Simulation summary

HSE06 run on one H2O molecule incorporated in a-InGaZnO4 (intact or as two OH groups) (remark: a learned potential made the glass; not checked against measurements, and a related check on crystals missed) finished: standard deviation over sites beside voids of the energy as two hydroxyls less that as the whole molecule = 0.17 eV
LAK with a full core hole on r²SCAN geometries run on amorphous In-Zn oxide (In:Zn = 1:1), O atom (neighbours Zn at 2.01 Å (which has 4 O), In at 2.07 Å (4 O), In at 2.20 Å (6 O); 2.69 Å from the defect) at an O vacancy (charge +2; the missing O was bonded to 2 In and 2 Zn; nearest metals Zn at 2.1 Å, In at 2.3 Å, In at 2.5 Å, Zn at 3.0 Å and Zn at 3.1 Å), 1 eV broadening, energy scale calibrated to ZnO's measured peak (remark: such values missed their lab check; a learned potential made the glass) finished: onset energy of the oxygen K-edge NEXAFS spectrum at the 0.25 Mb level = 531.05 eV, O K-edge absorption centroid position in the 528–548 eV window = 538.03 eV, photon energy of the 1st of 3 absorption maxima at the oxygen K edge = 533.7 eV, O K-edge absorption peak energy (2nd of 3 peaks) = 536.6 eV, O K-edge XAS peak energy E_peak (3rd of 3) = 543.2 eV
PBE0-D3(BJ) run on gas-phase reaction SiH2Me2 → SiHMe + CH4 finished: magnitude of the imaginary vibrational frequency at the first-order saddle point = 1221 cm⁻¹, RTS(Si-H) for bond breaking = 1.518 Å, RTS(Si-C) for bond breaking = 2.235 Å, RTS(C-H) for bond formation = 1.496 Å
r²SCAN+rVV10 run on Ag/GaS monolayer with one upper-face S monovacancy (one Ag atom, no substrate) (remark: this method missed its lab check) finished: Eb at the lowest-energy site, relative to the free atom (positive = bound) = 2.08 eV, relative energy of the permeation transition state (reference: isolated atom) = 0.19 eV, adsorption energy at the most stable site relative to bulk Ag, negative if more stable than the bulk = 1.09 eV, energy relative to bulk Ag at the transition state for passing through = 3.35 eV, energy at the global minimum site vs. adatom on the pristine sheet = -1.55 eV, ΔETS for passing through the sheet (ref. adatom on pristine sheet) = 0.72 eV